DFT results

compound & case & functional & Pd–I bond distance [Å] & shortest Pd–O(water) distance [Å] & d_max(Pd–OH2) [Å] \\
\hline
PdI(H2O)3⁺ (aq) & SP-4 geometry, singlet spin state & B3LYP-D4/C-PCM with no outer waters & 2.610 & 2.048 & 2.144 \\